First-principles data

1. a-SiO₂ (4.1 OH/nm²), band of the C-C stretch of CH bonded to two C and Hf (mixed with the skeletal bend at Hf bonded to five C, two N and O; the lower in wavenumber of 2 such; one mode per cell) at the reacting site before the step O-H* + O-Hf(C5H5)(NMe2)2* → (O)2Hf(C5H5)(NMe2)* + HNMe2 (earlier: HfCp(NMe2)3 binds at O-H and loses NMe2 as HNMe2), 1.5 nm² cell: DFT (PBEsol) (remark: one small patch, and a learned potential made the glass) mean length of the stretching bonds 1.419 Å
2. Al-doped polar orthorhombic (Pca2_1) ZrO₂ with Al on 6.25% of cation sites, compensating vacancies on 1.56% and uncompensated vacancies on 3.12% of the O sites, stress-free, one quasi-random Zr30Al2O61 cell, uniform polarization reversal with oxygen crossing the cation planes, through Pbcm: r2SCAN+rVV10 (remark: not checked against measurements) switching barrier 139.1 meV per formula unit, energy of the reversed state relative to the start, with the dopants left in place 57.7 meV per formula unit, spontaneous polarization (half the charge switched along c) 71.0 μC/cm²
3. bare Ru(0001) versus amorphous SiO2 with 4.1 OH per nm², initial uptake of AlCl3 after the inhibitor (dimethylamino)trimethylsilane (100 Pa; a full layer wherever it stays), precursor at 10 Pa: transition-state theory on r2SCAN+rVV10 (no better than guessing on published processes) (remark: this method missed its lab check on sticking probabilities; first steps on ideal surfaces, not a film's selectivity; one patch of a glass that a learned potential made; the limits are for a further step that takes 1 s or no time; the reference surface relaxed to a lower form; the slab has a lower form; this approach missed its lab check on selectivity; uptake on Ru(0001) is rough; uptake on SiO2 may be too high) lower limit of log10 of the uptake rate on Ru(0001) over that on SiO2 (150 °C) 2.9, lower limit of log10 of the uptake rate on Ru(0001) over that on SiO2 (250 °C) 2.7, upper limit of log10 of the uptake rate on Ru(0001) over that on SiO2 (150 °C) 9.0, upper limit of log10 of the uptake rate on Ru(0001) over that on SiO2 (250 °C) 8.2
4. the gas-phase reaction Te(OtBu)2 → Te(OH)(OtBu) + Me2C=CH2: ωB97M(2)//PBE0-D3(BJ) (remark: not checked against measurements) reaction enthalpy at 298 K 73.7 kJ/mol
5. HCN adsorbed on Al/Ir-terminated IrAl(110): detailed balance with unit sticking on r2SCAN+rVV10//rev-vdW-DF2 (remark: the same calculation in rev-vdW-DF2 missed its lab check on binding energies) log10 of the desorption rate constant in s⁻¹ (200 °C) 0.8, log10 of the desorption rate constant in s⁻¹ (300 °C) 3.6, log10 of the desorption rate constant in s⁻¹ (400 °C) 5.5
6. HfZrO₄ (No. 7), defect pair of a native O interstitial and a native O interstitial, polar orthorhombic phase, Hf and Zr in alternate (001) planes, charge +1, spin 1/2, about C1 symmetry, nucleus: Zr with 7 O at 2.04 to 2.25 Å, 2.18 Å from the atom with the most spin: DD-PBE0 on HSE06 geometries (remark: this charge is never the stable one; the isotropic part is numerically unsure by about 3 MHz; the isotropic part lacks core polarization) isotropic ⁹¹Zr hyperfine coupling a 1.84 MHz
7. oxygen vacancy (V_O) in the vicinity of the GeO₂/Ge(001) interface, 5.1 Å into the amorphous GeO2 from interface 2, total charge 0, reaction: Ge-Ge + H2 → Ge-H + H-Ge: r2SCAN+rVV10 (remark: one path at one site in one model; may include a change elsewhere in the stack; not checked against measurements) forward barrier 1.54 eV, reverse barrier 2.41 eV, reaction energy (final less initial state) -0.86 eV
8. EtI adsorbed on W(110), with half a layer of O in threefold hollows (2×1), coverage 0.88 per nm², intact: vdW-DF2 (remark: not checked against measurements) adsorption energy (negative if bound) -0.57 eV
9. single Rh atom on suspended graphene with a hexavacancy (one C6 ring missing) whose 6 rim atoms are each saturated with one H: RPBE on r2SCAN+rVV10 geometries (remark: not checked against measurements) barrier to pass through the sheet from where it lands 0.94 eV
10. adsorbed atomic O on Si-terminated NbSi₂(10-12): rev-vdW-DF2 (remark: the surface itself rearranges) net Bader charge on the adsorbate -1.41 e, work function change on adsorption (one adsorbate per 1.53 nm²) -0.05 eV, highest harmonic wavenumber of the adsorbate 543 cm-1
11. pristine Mo(110) compared to a-SiO₂ with a surface OH density of 4.1 per nm², initial uptake of tetrakis(dimethylamido)molybdenum after the inhibitor acetic acid (100 Pa; a layer with a one-molecule gap in each cell wherever it stays), precursor at 10 Pa: transition-state theory on r2SCAN+rVV10 (no better than guessing on published processes) (remark: this method missed its lab check on sticking probabilities; first steps on ideal surfaces, not a film's selectivity; one patch of a glass that a learned potential made; the limits are for a further step that takes 1 s or no time; the slab has a lower form; this approach missed its lab check on selectivity; uptake on SiO2 is rough) lower limit of log10 of the uptake rate on Mo(110) over that on SiO2 (150 °C) 0.0, upper limit of log10 of the uptake rate on Mo(110) over that on SiO2 (150 °C) 3.1
12. otherwise adsorbate-free Si(001) 2×1 surface with one P atom in the subsurface directly under the adsorption site, reaction H* + H* → H2(g) (recombinative desorption) at neighbouring atoms of two dimers in one row (Si-H and Si-H), 2.36 nm² cell: transition-state theory on rev-vdW-DF2//r2SCAN+rVV10 (remark: r2SCAN+rVV10 missed its lab check on barriers; a bare dimer is flat rather than buckled in some state; its electronic state is in doubt) log10 of the rate constant of crossing the barrier in s⁻¹ (400 °C) -3.6, log10 of the rate constant of crossing the barrier in s⁻¹ (600 °C) 0.3, log10 of the rate constant of crossing the barrier in s⁻¹ (800 °C) 2.8, log10 of the rate constant of crossing the barrier in s⁻¹ (1000 °C) 4.5
13. h-BN (No. 194), Al incorporated on the B sublattice: DD-RSH-CAM (remark: the carriers may be the host's own) transition level above valence band (+1/0) 0.65 eV, transition level below conduction band (+1/0) 6.08 eV, transition level above valence band (0/-2) 5.96 eV, transition level below conduction band (0/-2) 0.77 eV
14. Si, Ti interstitial, net spin 2 μB at charge +2 and 3 μB at charge +1: HISS (remark: this level is far from its measurements) mass-weighted displacement ΔQ between the charge states (+2/+1) 0.81 amu^½ Å, largest displacement of an atom between the charge states (+2/+1) 0.07 Å
15. gaseous In(OMe), name: methoxoindium: ωB97X-D3(BJ) Hirshfeld charge on the In atom 0.37 e, Hirshfeld charge on the methoxo ligand -0.37 e
16. the gas-phase insertion Pt(CH3)2(cod) + SiCl2 → Pt(SiCl2CH3)(CH3)(cod), cod: 1,5-cyclooctadiene: r2SCAN-D4//ωB97X-D3(BJ) (remark: the same calculation in ωB97M-V missed its lab check on transition metals' reaction enthalpies) reaction enthalpy at 298 K -278.9 kJ/mol
17. aqueous cleavage of the In-O bond of In(OH)2(H2O)-OGa(OH)2(H2O) (a cluster model of an oxide of In, Ga, Zn or Sn, such as IGZO or ITO) by HF, 3 further explicit waters, etchant at 1 mol/L, a path on which the metal first binds the new group: LC-ωPBE-D3(BJ)/SMD//B3LYP-D4 (remark: this method missed its lab check; includes the metal's uptake of water; the metal may hold too few waters; forms with a further bridge, which can be much lower, were left out) Gibbs energy of the reactant complex relative to the separated reactants (25 °C) -63.1 kJ/mol, Gibbs energy of the first transition state relative to the separated reactants (In-F forms and In-O breaks, 25 °C) -23.8 kJ/mol, Gibbs energy of the intermediate relative to the separated reactants (with the bond whole and a new group other than water on the metal, 25 °C) -70.8 kJ/mol, Gibbs energy of the second transition state relative to the separated reactants (In-O breaks, 25 °C) -33.3 kJ/mol, Gibbs energy of the product complex relative to the separated reactants (25 °C) -50.0 kJ/mol
18. amorphous InGaZnO4 with 6.9 OH per nm², intact adsorbed N2H4, coverage 0.86 per nm²: r2SCAN on r2SCAN+rVV10 geometries (remark: one small patch, and a learned potential made the glass; the surface is metastable, as it has a lower form) shift of the vacuum level by the adsorbate (relative to the adsorbate-free surface) -0.01 eV
19. clean molybdenum (110) surface, reaction Ta(NMe2)5 → TaC8H23N4* + C2H6N* + H* (in which further bonds part too; Ta(NMe2)5 = pentakis(dimethylamido)tantalum), 1.12 nm² cell, gas at 10 Pa: transition-state theory on r2SCAN+rVV10 (remark: this method missed its lab check on sticking probabilities; a lower path may exist; other bonds change too; the adsorbed molecule has a nearly broken bond) log10 of the net rate per site in s⁻¹, ignoring competing reactions (150 °C) 4.1, log10 of the net rate per site in s⁻¹, ignoring competing reactions (250 °C) 4.1, log10 of the net rate per site in s⁻¹, ignoring competing reactions (350 °C) 4.0, log10 of the net rate per site in s⁻¹, ignoring competing reactions (450 °C) 4.0
20. gas-phase reaction ZrMe(NMe2)3 → Zr(NMe2)3 + Me: a collision-limit estimate on PBE0-D3(BJ) (remark: not checked against measurements) log10 of an upper bound on the high-pressure rate constant in s⁻¹ (200 °C) -14.9, log10 of an upper bound on the high-pressure rate constant in s⁻¹ (300 °C) -9.2, log10 of an upper bound on the high-pressure rate constant in s⁻¹ (400 °C) -5.1
21. isolated neutral I–Re atom pair, lowest electronic state found, relative to the separate atoms: scalar-relativistic MP2 (remark: not checked against measurements; lacks spin-orbit coupling, which matters here) interaction energy (2 Å apart) 2.224 eV, interaction energy (2.2 Å apart) -0.718 eV
22. Σ5 (310)[001] symmetric tilt coincidence-site-lattice boundary in CsCl-type NiAl with Sn occupying the Ni site, one solute atom per 0.78 nm²: DFT (PBEsol) (remark: not checked against measurements) segregation energy from a substitutional site in bulk NiAl (negative if bound) (most stable site) -1.79 eV
23. Si₃₀C₁₀O₅₅H₃₀ supercell representing OSG (SiCOH) with 1 terminal methyl per 3 Si, reaction Si-CH3 + H2O → Si-OH + CH4 of one molecule with one Si-CH3 bond, at one 1.83 Å bond picked as typical, with the attacked Si bonded to O at 1.61, O at 1.62, O at 1.64 and C at 1.83 Å, and the leaving C to 3 H and 1 Si at angles of 110°, 111° and 112° to the bond: r2SCAN+rVV10 (remark: this method missed its lab check on reaction energies; the glass is a bond-switching model) free energy of reaction (each gas at 1 bar, with the by-product removed to the gas, 25 °C) -1.10 eV, free energy of reaction (each gas at 1 bar, with the by-product removed to the gas, 400 °C) -1.03 eV, free energy of reaction (each gas at 1 bar, with the by-product removed to the gas, 900 °C) -0.94 eV
24. TaN (No. 225), randomly located tantalum vacancy defects (V_Ta), 2.9 per 100 lattice sites, or 6% of the Ta sites, atoms at rest, averaged over directions: LDA + Kubo-Greenwood on PBEsol geometries (remark: not checked against measurements; over 15% unsure, as the sampled cells differ; may be somewhat high, as the method gives the perfect crystal a resistivity too; the perfect host distorts too; part may come from the host's own distortion) residual resistivity 60.2 μΩ cm, residual resistivity per defect concentration 21 μΩ cm per % of sites